DFT results

Formula, System, Functional, Remark, Initial-state O 1s binding-energy shift (relative to its element's mean in the defect-free film) [eV], Initial-state O 1s binding-energy shift (relative to the same atom without the defect) [eV]
amorphous In-Ga-Zn-O (In:Ga:Zn = 2:1:1), "O atom (bonded to 1 In and 4 Zn; to 1 In and 3 Zn without the defect; 3.06 Å from the defect) at an O vacancy holding one H (charge -1; as H on metal; the missing O was bonded to 3 In and 1 Zn; nearest metals In at 2.0 Å, In at 2.1 Å, Zn at 2.3 Å, In at 2.5 Å and Zn at 3.3 Å)", r2SCAN meta-GGA, "not checked against measurements; a learned potential made the glass; it may ionize in a larger cell; metals trap two of the electrons, and in HSE06 such forms are almost never as stable as charge +1; includes a lasting rearrangement of the glass; without the cell's charged background, about 0.2 eV higher per unit of positive charge; with the core hole its sign may differ", 0.02, -0.48
amorphous InGaZnO4, "O atom (bonded to 2 In and 1 Ga; 2.61 Å from the defect) at interstitial H (charge -1; as H on metal; nearest metals Zn at 1.6 Å, In at 2.1 Å, Zn at 2.8 Å, In at 3.0 Å and Ga at 3.3 Å)", r2SCAN meta-GGA, "not checked against measurements; a learned potential made the glass; usually not the lowest form at this charge; without the cell's charged background, about 0.2 eV higher per unit of positive charge; with the core hole its sign may differ", -0.50, -0.15
amorphous In-Ga-Zn-O (In:Ga:Zn = 1:2:1), "O atom (bonded to 1 In and 2 Ga; 2.73 Å from the defect) at an O vacancy holding one H (charge -1; as H on metal; the missing O was bonded to 1 In, 2 Ga and 1 Zn; nearest metals Zn at 1.8 Å, In at 2.2 Å, Ga at 2.4 Å, Ga at 3.1 Å and Zn at 3.4 Å)", r2SCAN meta-GGA, "not checked against measurements; a learned potential made the glass; it may ionize in a larger cell; metals trap two of the electrons, and in HSE06 such forms are almost never as stable as charge +1; without the cell's charged background, about 0.2 eV higher per unit of positive charge; with the core hole its sign may differ", 0.10, 0.23
amorphous In-Ga-Zn-O (In:Ga:Zn = 1:1:2), "O atom (bonded to 1 In, 1 Ga and 2 Zn; 2.89 Å from the defect) at an O vacancy holding one H (charge -1; as H on metal; the missing O was bonded to 1 In, 1 Ga and 2 Zn; nearest metals Zn at 2.1 Å, In at 2.3 Å, Zn at 2.3 Å, Ga at 2.5 Å and Ga at 3.4 Å)", r2SCAN meta-GGA, "not checked against measurements; a learned potential made the glass; metals trap two of the electrons, and in HSE06 such forms are almost never as stable as charge +1; includes a lasting rearrangement of the glass; without the cell's charged background, about 0.2 eV higher per unit of positive charge; with the core hole its sign may differ", -0.15, -0.28
amorphous In-Ga-Zn oxide (In:Ga:Zn = 3:1:1), "O atom (bonded to 1 In, 2 Ga and 1 Zn; 3.40 Å from the defect) at an O vacancy holding one H (charge +1; as H on metal; the missing O was bonded to 2 In and 1 Zn; nearest metals In at 1.8 Å, Zn at 1.9 Å, In at 2.1 Å, In at 3.3 Å and Zn at 3.4 Å)", r2SCAN meta-GGA, "not checked against measurements; a learned potential made the glass; includes a lasting rearrangement of the glass; without the cell's charged background, about 0.2 eV higher per unit of positive charge; with the core hole its sign may differ", 0.16, 0.02
amorphous In-Ga-Zn-O (In:Ga:Zn = 5:1:3), "O atom (bonded to 2 In and 1 Ga; 2.68 Å from the defect) at an O vacancy holding two H (charge +2; as one H on metal and a hydroxyl; the missing O was bonded to 3 In and 1 Ga; nearest metals Ga at 1.8 Å, In at 2.3 Å, In at 2.3 Å, In at 2.3 Å and In at 3.5 Å)", r2SCAN meta-GGA, "not checked against measurements; a learned potential made the glass; without the cell's charged background, about 0.2 eV higher per unit of positive charge; with the core hole its sign may differ", -0.12, 0.17
amorphous In-Ga-Zn-O (In:Ga:Zn = 1:3:2), "O atom (bonded to 2 Ga and 1 Zn; 2.58 Å from the defect) at an O vacancy holding two H (charge 0; as two H on metals; the missing O was bonded to 2 In, 1 Ga and 1 Zn; nearest metals In at 1.6 Å, Ga at 1.8 Å, Zn at 2.7 Å, In at 3.3 Å and Ga at 3.8 Å)", r2SCAN meta-GGA, not checked against measurements; a learned potential made the glass; the structure isn't a minimum in HSE06; includes a lasting rearrangement of the glass; with the core hole its sign may differ, -0.07, 0.31
a-InGaO (In:Ga = 1:2), "O atom (bonded to 1 In and 2 Ga; 3.08 Å from the defect) at an O vacancy (charge 0; the missing O was bonded to 1 In and 3 Ga; nearest metals In at 1.8 Å, Ga at 1.9 Å, Ga at 2.3 Å, Ga at 2.3 Å and Ga at 3.2 Å)", r2SCAN meta-GGA, not checked against measurements; a learned potential made the glass; with the core hole its sign may differ, -0.15, -0.17
amorphous In-Ga-Zn-O (In:Ga:Zn = 2:1:2), "O atom (bonded to 2 In, 1 Ga and 1 Zn; 3.57 Å from the defect) at an O vacancy (charge +2; the missing O was bonded to 2 In and 2 Zn; nearest metals Zn at 1.8 Å, In at 2.3 Å, Zn at 2.9 Å, In at 2.9 Å and Zn at 3.2 Å)", r2SCAN meta-GGA, "not checked against measurements; a learned potential made the glass; without the cell's charged background, about 0.2 eV higher per unit of positive charge; with the core hole its sign may differ", 0.30, -0.11